Simulation summary

* monoclinic hafnia, complex of scandium at the hafnium position and zirconium at the hafnium position, charge 0, spin 1/2, about C1 symmetry, nucleus: Hf with 7 O at 2.03 to 2.21 Å, 2.14 Å from the atom with the most spin: DD-PBE0 on HSE06 geometries (remark: the isotropic part lacks core polarization) ¹⁷⁷Hf Fermi contact hyperfine interaction -18.5 MHz, ¹⁷⁷Hf dipolar HFC A_dip (A∥ = A_iso + 2A_dip) -0.77 MHz